Simulation summary

Cd3 Fe2 Ru1 (space group P4/mmm) | GGA-PBEsol | ΔHf: 0.45 eV/atom
LiZrPdIn (space group F-43m) | mTASK (remark: doubtful) | conduction-band effective mass: 1.13 mₑ
ordered Sr0.5Ca0.5Se2 (space group C2) | HSE06 | ΔE_mix vs. C2/c SrSe2 and C2/c CaSe2: 2.259 meV per atom
Ga2 Y1 Zn2 (space group I4/mmm), at 4.5 GPa | vdW-DF3-opt2 | average volume per atom: 17.0 Å3/atom
GaAl2BP4 (space group Pm) | GGA-PBEsol | average volume per atom: 17.9 Å3/atom
Li1 Sc1 Se4 Zn2 (space group I-42m), at 1.5 GPa | PBEsol0 | lowest Γ-point phonon frequency excluding acoustic modes (imaginary reported as negative): 64.73 1/cm
Pb1 S3 Sn2 (space group P-3m1) | r²SCAN (remark: without LO-TO splitting) | highest phonon wavenumber at q = 0 (without LO–TO splitting): 235 1/cm
ordered Sn0.25Ge0.125Si0.625 (space group P3m1) | PET-OMat-S (machine-learned potential) (remark: without LO-TO splitting) | highest phonon wavenumber at q = 0 (without LO–TO splitting): 443 1/cm
Cu8 Ge1 (space group I4/mmm) | SevenNet-0 (machine-learned potential) | average volume per atom: 12.3 Å3/atom
Zr3SeS5 (space group R3) | DSH+SOC | theoretical band gap Eg: 1.68 eV
Al2 In4 N3 Sb3 (space group P3m1) | vdW-DF2 | average volume per atom: 25.3 Å3/atom
Mg2CdO3 (space group P-3m1), +0.8% biaxial strain in the (10-10) plane | r²SCAN | strain energy: 1.234 meV per atom | average in-plane normal stress (+ tensile, − compressive): 2.583 GPa
RbLiI2O6 (space group Pm) | GGA-PBEsol | average volume per atom: 18.5 Å3/atom
Al2 O1 Si1 (space group I-42d) | r²SCAN | mean density of states in a window of roughly ±0.2 eV centred on EF: 0.056 states/eV per atom
ScCu2InO4 (space group P-3m1) | PET-OMat-S (machine-learned potential) | average volume per atom: 13.6 Å3/atom
cristobalite-type aluminum orthophosphate (space group I-4) | GGA-PBEsol | lowest Γ-point phonon frequency excluding acoustic modes (imaginary reported as negative): 113.0 1/cm
Al5 As1 Ga1 P5 (space group Cm), -2% biaxial strain in the (001) plane | r2SCAN+D3(BJ) | theoretical band gap Eg: 1.48 eV
O1 Se1 Zr1 (space group P4/nmm) | GGA-PBEsol | average volume per atom: 14.6 Å3/atom
Nb1 Pd1 Ti2 (space group Fm-3m) | SevenNet-0 (machine-learned potential) | Voigt–Reuss–Hill shear modulus: 6.15 GPa | Hill-averaged Young's modulus: 18.20 GPa | elastic constant C11: 157.1 GPa | elastic constant C12: 144.6 GPa | elastic constant C44: 6.07 GPa | Poisson's ratio from the Hill-averaged bulk and shear moduli: 0.480
Be1 Cl5 Cs1 Mg1 (space group P1) | r²SCAN (remark: without LO-TO splitting) | highest phonon wavenumber at q = 0 (without LO–TO splitting): 635 1/cm
Al2 Ga2 N1 P3 (space group P3m1) | GGA-PBEsol | ΔHf: -0.39 eV/atom
ordered HfS1.5Se0.5 (space group Pm) | CAM-B3LYP | theoretical band gap Eg: 4.18 eV
Ge2 Hf1 O8 Si1 (space group Cmmm) | r²SCAN | directionally averaged hole effective mass (harmonic mean): 1.709 mₑ
MgCdSe2 (space group P-4m2) | LDA | average volume per atom: 26.2 Å3/atom